Computed values

Calculations on a (110)-oriented surface of tetragonal B₂CS (space group I4̄2d) (7.3 Å thick layer) with HSEsol yield a calculated VBM–CBM gap of 1.41 eV.
Calculations on the point defect I_Se in tetragonal GeSe₂ (space group I4̄2d) (1/32 substitution) with HSE06 yield a calculated largest Eg near the Fermi energy of 1.417 eV, a calculated ε(lowest unoccupied) − ε(highest occupied) of 0.707 eV, a total magnetic moment per cell of 1 Bohr magnetons and a maximum spin magnetic moment on a single atom of 0.116 Bohr magnetons. In the lab, undoped GeSe2 (amorphous) shows an optical gap of 2.2 eV (optical absorption).
Calculations on tetragonal Bi₃O₄I (space group P4/mmm) with r²SCAN yield a calculated VBM–CBM gap of 1.65 eV.
Calculations on a (101)-oriented surface of tetragonal Co₈Al (space group I4/mmm) (9.4 Å thick layer) with r²SCAN yield an E_vac − EF of 4.38 eV.
Calculations on a (010)-oriented surface of orthorhombic MoCr (space group Cmmm) (12.8 Å thick layer) with GGA-PBEsol yield a density of states N(E) averaged over approximately EF ± 0.2 eV of 0.826 states/eV per atom.
Calculations on a (101̄0)-oriented surface of hexagonal Sc₂HfB₆ (space group P6/mmm) (14.1 Å thick layer) with GGA-PBEsol yield an E_vac − EF of 3.70 eV.
Calculations on the point defect Pb_Al in tetragonal Fe₆GaAl (space group P4/mmm) (1/4 substitution) with LDA yield a density of states N(E) averaged over approximately EF ± 0.4 eV of 0.830 states/eV per atom, a spin polarization P close to the Fermi level of -32.04 %, a total magnetic moment per cell of 54.52 Bohr magnetons and a maximum spin magnetic moment on a single atom of 2.295 Bohr magnetons.
With GGA-PBEsol, we obtain for monoclinic K₂NaGaI₄ (space group P2/m) a shear modulus (VRH average) of 7.40 GPa, an E_VRH of 19.14 GPa and a Poisson's ratio (Voigt–Reuss–Hill average) of 0.293.